First-principles data

We ran r2SCAN+D3(BJ) on Ga<sub>2</sub>In<sub>2</sub>S<sub>3</sub>Te (P3m1, trigonal) and found that its effective mass of electrons is 0.20 mₑ.
When Cd3Zn2Se2Te3 (R3m) is calculated with GGA-PBEsol, the effective mass of electrons is 0.06 mₑ.
When In<sub>2</sub>La<sub>2</sub>Se<sub>5</sub>S (Cm, monoclinic) is calculated with vdW-DF3-opt2, the effective mass of electrons is 0.41 mₑ.
We ran GGA-PBEsol on Sn<sub>3</sub>Zr<sub>5</sub>O<sub>16</sub> (P1, triclinic) and found that its effective mass of electrons is 0.54 mₑ.
When Mg<sub>5</sub>Cd<sub>2</sub>O<sub>7</sub> (R3m, rhombohedral) is calculated with HSE06, the effective mass of electrons is 0.51 mₑ.
We ran rVV10 on Y<sub>2</sub>O<sub>2</sub>BrI (P4mm, tetragonal) and found that its effective mass of electrons is 0.51 mₑ.
We ran SCAN on Al<sub>2</sub>AgLiSe<sub>4</sub> (I-42m, tetragonal) and found that its effective mass of electrons is 0.22 mₑ.
When As1 O8 P1 Sr1 Zr1 (Cm) is calculated with GGA-PBEsol (remark: doubtful), the effective mass of electrons is 1.32 mₑ.
When NbLuN<sub>2</sub> (P6<sub>3</sub>/mmc, hexagonal) is calculated with r²SCAN (remark: doubtful), the effective mass of electrons is 0.33 mₑ.
When Ga<sub>2</sub>Pb<sub>2</sub>O<sub>5</sub> (Ima2, orthorhombic) is calculated with TM, the effective mass of electrons is 0.30 mₑ.
When Ag<sub>2</sub>Cs<sub>2</sub>Si<sub>3</sub>C (Pmm2, orthorhombic) is calculated with r2SCAN+D3(BJ), the effective mass of electrons is 0.42 mₑ.
When CuScBaTe<sub>3</sub> (Cmcm, orthorhombic) is calculated with vdW-DF2, the effective mass of electrons is 0.60 mₑ.
We ran TM on LiRhSe2 (R-3m) and found that its effective mass of electrons is 0.62 mₑ.
We ran r²SCAN on CaSnN2 (I-42d) and found that its effective mass of electrons is 0.26 mₑ.
When Sn<sub>2</sub>MgS<sub>3</sub> (I4/mmm, tetragonal) is calculated with LDA (VWN), the effective mass of electrons is 0.31 mₑ.
We ran LDA on Al<sub>2</sub>B<sub>4</sub>N<sub>5</sub>P (R3, rhombohedral) and found that its effective mass of electrons is 1.04 mₑ.
When Hf<sub>2</sub>MgO<sub>5</sub> (Cmcm, orthorhombic) is calculated with r²SCAN, the effective mass of electrons is 0.50 mₑ.
When GeSiS2Se2 (C2) is calculated with GGA-PBEsol, the effective mass of electrons is 0.59 mₑ.
We ran LMBJ on CsCa<sub>2</sub>NaCl<sub>6</sub> (R3, rhombohedral) and found that its effective mass of electrons is 3.92 mₑ.
We ran r2SCAN+rVV10 on ZnSrCs<sub>2</sub>Br<sub>6</sub> (Fm-3m, cubic) and found that its effective mass of electrons is 0.34 mₑ.
When Sr2Hf3S8 (C2/m) is calculated with HLE16 (remark: doubtful), the effective mass of electrons is 0.98 mₑ.
We ran GGA-PBEsol on YHfNbO6 (P-31c) and found that its effective mass of electrons is 1.41 mₑ.
We ran AM05 on AlRbSi (P-6m2, hexagonal) and found that its effective mass of electrons is 0.27 mₑ.
When ZnCdLi<sub>2</sub>As<sub>2</sub> (R3m, rhombohedral) is calculated with HSE06, the effective mass of electrons is 0.07 mₑ.